DFT results

* loss of one I atom from adsorbed MoOI3 to the Mo(110) surface, leaving MoOI2* and I*, at a silicon precoverage of 14.3 atoms per nm², simulation cell of 1.12 nm² in the surface plane: harmonic transition-state theory on optB88-vdW//rev-vdW-DF2 (remark: the same calculation in rev-vdW-DF2 missed its lab check on clean surfaces' barriers; the surface itself rearranges) lg(k_rev/s⁻¹) at 300 °C, site-normalised, unit coverages 9.1